Simulation summary

compound & symmetry & functional & bulk modulus [GPa] \\
\hline
Mo26 Sb1 & Im$\bar{3}$m, #229 & LDA & 284 \\